Simulation summary

We ran r²SCAN+rVV10 on a 3-atom Al cluster on the bare TaC(100) surface (most stable horizontal arrangement) and found that its shortest Al-Al distance within the cluster is 2.99 Å, its shortest distance to a surface C atom is 1.99 Å, its net Bader charge on the cluster is 1.83 e, its net Hirshfeld spin moment on the cluster is 0.0 μB and its adhesion energy against the free cluster frozen in this shape (positive if bound) is 7.85 eV.